First-principles data

| Crystal | Space group | Case | Method | Remark | γ_surf [J/m2] |
|---|---|---|---|---|---|
| Ni3K2Se4 | Fddd, no. 70 | (010)-oriented surface, slab thickness = 5.2 Å | HISS | doubtful: it includes the strain energy of another functional's geometry | 0.9 |
| CuBaTeO6 | P312, no. 149 | (11-20)-oriented surface, slab thickness = 10.3 Å | SG4 | doubtful: it includes the strain energy of another functional's geometry | 0.9 |
| Ni7TaAs2 | I4/mmm, no. 139 | (100)-oriented surface, slab thickness = 7.3 Å | hybrid DFT (HSE06) | doubtful: it includes the strain energy of another functional's geometry | 1.6 |
| Ga2CuPdCa | I-4m2, no. 119 | (100)-oriented surface, slab thickness = 6.4 Å | hybrid DFT (HSE06) | doubtful: it includes the strain energy of another functional's geometry | 1.0 |
| NaK2SbO4 | I-4, no. 82 | (100)-oriented surface, slab thickness = 12.2 Å | HISS+SOC | doubtful: it includes the strain energy of another functional's geometry | 0.3 |
| GaIr2Ti | I4/mmm, no. 139 | (100)-oriented surface, slab thickness = 8.1 Å | hybrid DFT (HSE06) | doubtful: it includes the strain energy of another functional's geometry | 2.8 |
| Pb5Se3Te2 | Immm, no. 71 | (010)-oriented surface, slab thickness = 9.4 Å | r2SCAN+rVV10+SOC | doubtful: it includes the strain energy of another functional's geometry | 0.4 |
| MgHf2Ir3 | P4/mmm | (110) surface, 4.4 Å film | DFT (r2SCAN) | - | 1.8 |
| AuBiO2 | P21/m | (010) surface, 10.9 Å film | DFT (r2SCAN) | - | 0.5 |
| Al2RhTa | P4/mmm, no. 123 | (110)-oriented surface, slab thickness = 8.3 Å | SOGGA | doubtful: it includes the strain energy of another functional's geometry | 2.4 |
| Ga3Co2V | P4/mmm, no. 123 | (110)-oriented surface, slab thickness = 3.9 Å | PET-OMat-S (machine-learned potential) | - | 1.4 |
| Ga2AgSc2 | P4/mbm, no. 127 | (100)-oriented surface, slab thickness = 10.1 Å | hybrid DFT (HSE06) | doubtful: it includes the strain energy of another functional's geometry | 1.6 |